First-principles data

compound; case; method; remark; result
a-In-Ga-O (cation ratio In:Ga = 1:5); O atom (neighbours Ga at 1.87 Å (which has 5 O), Ga at 1.95 Å (6 O), Ga at 2.06 Å (6 O), Ga at 2.09 Å (5 O)), non-defective cell, melt-quench realization 2, spectrum broadened by 1 eV, photon energies calibrated using the experimental ZnO peak; r²SCAN with half a core hole; "not checked against measurements; a learned potential made the glass"; "peak absorption cross section at the oxygen K edge (1st peak out of 3) 1.07 Mb; O K-edge absorption cross section at the 2nd of 3 peaks 1.00 Mb; O K-edge absorption cross section at the 3rd of 3 peaks 1.09 Mb"
a-Ga-Zn-O (cation ratio Ga:Zn = 1:1); "O atom (neighbours Ga at 1.88 Å (which has 4 O), Ga at 1.91 Å (4 O), Zn at 1.91 Å (3 O); 2.35 Å from the defect) at an O vacancy (charge +2; the missing O was bonded to 1 Ga and 3 Zn; nearest metals Ga at 2.1 Å, Zn at 2.2 Å, Zn at 2.3 Å, Zn at 2.4 Å and Zn at 3.7 Å), 1 eV broadening, energies calibrated against the measured ZnO peak"; r²SCAN with half a core hole; "not checked against measurements; a learned potential made the glass"; "peak absorption cross section at the oxygen K edge (1st peak out of 3) 1.10 Mb; O K-edge absorption cross section at the 2nd of 3 peaks 0.78 Mb; O K-edge absorption cross section at the 3rd of 3 peaks 0.70 Mb"
In₂O₃ in the amorphous phase; O atom (neighbours In at 2.13 Å (which has 6 O), In at 2.19 Å (6 O), In at 2.25 Å (6 O), In at 2.28 Å (6 O)), non-defective cell, melt-quench realization 7, spectrum broadened by 1 eV, photon energies calibrated using the experimental ZnO peak; r²SCAN with a full core hole; "not checked against measurements; a learned potential made the glass"; "peak absorption cross section at the oxygen K edge (1st peak out of 2) 0.95 Mb; O K-edge absorption cross section at the 2nd of 2 peaks 1.15 Mb"
amorphous Ga2O3; "O atom (neighbours Ga at 1.88 Å (which has 5 O), Ga at 1.89 Å (4 O), Ga at 1.95 Å (4 O); 2.91 Å from the defect) at an O vacancy (charge 0; the missing O was bonded to 3 Ga; nearest metals Ga at 2.1 Å, Ga at 2.1 Å, Ga at 2.3 Å, Ga at 3.0 Å and Ga at 3.2 Å), 1 eV broadening, energy scale calibrated to ZnO's measured peak"; LAK with a full core hole on r²SCAN geometries; "not checked against measurements; a learned potential made the glass"; "peak absorption cross section at the oxygen K edge (1st peak out of 2) 1.59 Mb; O K-edge absorption cross section at the 2nd of 2 peaks 0.40 Mb"
amorphous oxide with a metal composition of In:Ga:Zn = 2:1:1; "O atom (neighbours Ga at 1.82 Å (which has 4 O), In at 2.25 Å (6 O), In at 2.31 Å (6 O), In at 2.39 Å (6 O); 2.19 Å from the defect) at an O vacancy (charge +2; the missing O was bonded to 2 In and 1 Ga; nearest metals In at 2.0 Å, In at 2.3 Å, Ga at 2.5 Å, In at 3.1 Å and In at 3.4 Å), 1 eV broadening, energies calibrated against the measured ZnO peak"; r²SCAN with a full core hole; "not checked against measurements; a learned potential made the glass; includes a lasting rearrangement of the glass"; "peak absorption cross section at the oxygen K edge (1st peak out of 2) 1.21 Mb; O K-edge absorption cross section at the 2nd of 2 peaks 0.87 Mb"
amorphous Ga-Zn oxide (Ga:Zn = 2:1); mean spectrum of 8 random O atoms, defect-free, quenched sample 8, 1 eV broadening, energy scale calibrated to ZnO's measured peak; LAK with a full core hole on r²SCAN geometries; "not checked against measurements; a learned potential made the glass"; maximum cross section σ_max of the sole O K-edge absorption peak 1.06 Mb
low-density a-InGaZnO₄ model with ρ = 4.75 g·cm⁻³; O atom (neighbours In at 2.07 Å (which has 5 O), In at 2.12 Å (5 O), In at 2.16 Å (5 O)), non-defective cell, melt-quench realization 8, spectrum broadened by 1 eV, photon energies calibrated using the experimental ZnO peak; LAK with a full core hole on r²SCAN geometries; "not checked against measurements; a learned potential made the glass"; "peak absorption cross section at the oxygen K edge (1st peak out of 2) 0.90 Mb; O K-edge absorption cross section at the 2nd of 2 peaks 0.73 Mb"
amorphous In-Ga-Zn oxide (In:Ga:Zn = 2:3:1); O atom (neighbours Ga at 1.83 Å (which has 5 O), In at 2.04 Å (5 O), In at 2.18 Å (6 O)), defect-free, quenched sample 5, 1 eV broadening, energy scale calibrated to ZnO's measured peak; r²SCAN with half a core hole; "not checked against measurements; a learned potential made the glass"; "peak absorption cross section at the oxygen K edge (1st peak out of 4) 0.87 Mb; O K-edge absorption cross section at the 2nd of 4 peaks 1.17 Mb; O K-edge absorption cross section at the 3rd of 4 peaks 0.90 Mb; O K-edge NEXAFS peak height (absolute cross section, 4th of 4 peaks) 0.48 Mb"
amorphous In-Zn oxide (In:Zn = 1:5); O atom (neighbours Zn at 1.91 Å (which has 4 O), Zn at 1.93 Å (4 O), In at 2.02 Å (5 O)), defect-free, quenched sample 6, 1 eV broadening, energy scale calibrated to ZnO's measured peak; r²SCAN with half a core hole; "not checked against measurements; a learned potential made the glass"; "peak absorption cross section at the oxygen K edge (1st peak out of 4) 0.79 Mb; O K-edge absorption cross section at the 2nd of 4 peaks 0.79 Mb; O K-edge absorption cross section at the 3rd of 4 peaks 0.82 Mb; O K-edge NEXAFS peak height (absolute cross section, 4th of 4 peaks) 0.49 Mb"
amorphous oxide with a metal composition of In:Ga:Zn = 4:1:1; O atom (neighbours Ga at 1.88 Å (which has 5 O), Zn at 1.92 Å (4 O), In at 2.07 Å (5 O)), defect-free cell from quench 5, reconstructed into a lower-energy geometry, 1 eV spectral smearing, energy scale anchored to the experimental peak of ZnO; LAK with a full core hole on r²SCAN geometries; "not checked against measurements; a learned potential made the glass"; "peak absorption cross section at the oxygen K edge (1st peak out of 4) 0.88 Mb; O K-edge absorption cross section at the 2nd of 4 peaks 0.69 Mb; O K-edge absorption cross section at the 3rd of 4 peaks 0.48 Mb; O K-edge NEXAFS peak height (absolute cross section, 4th of 4 peaks) 0.48 Mb"
amorphous oxide with a metal composition of In:Ga:Zn = 1:1:2; "O atom (neighbours Ga at 1.91 Å (which has 4 O), Zn at 1.94 Å (4 O), Zn at 1.99 Å (3 O), Zn at 2.13 Å (4 O); 2.28 Å from the defect) at an O vacancy (charge +2; the missing O was bonded to 1 Ga and 3 Zn; nearest metals Zn at 2.2 Å, Zn at 2.3 Å, Zn at 2.3 Å, Ga at 2.7 Å and Zn at 3.2 Å), 1 eV broadening, energies calibrated against the measured ZnO peak"; r²SCAN with a full core hole; "not checked against measurements; a learned potential made the glass"; "peak absorption cross section at the oxygen K edge (1st peak out of 2) 1.05 Mb; O K-edge absorption cross section at the 2nd of 2 peaks 0.54 Mb"
amorphous oxide with a metal composition of In:Ga:Zn = 3:2:1; O atom (neighbours Ga at 1.81 Å (which has 4 O), Ga at 1.85 Å (4 O), Zn at 1.96 Å (4 O)), non-defective cell, melt-quench realization 7, spectrum broadened by 1 eV, photon energies calibrated using the experimental ZnO peak; LAK with a full core hole on r²SCAN geometries; "not checked against measurements; a learned potential made the glass"; "peak absorption cross section at the oxygen K edge (1st peak out of 2) 1.13 Mb; O K-edge absorption cross section at the 2nd of 2 peaks 0.36 Mb"